Simulation summary

trigonal Pb₅CdSe₃Te₃ (space group P3m1) was studied in hybrid DFT (HSE06), where its calculated energy gap equals 0.99 eV.
tetragonal SrLi₂O₂ (space group I4₁/amd) was studied in GW (G₀W₀@r2SCAN), where its calculated minimum direct energy gap equals 5.185 eV.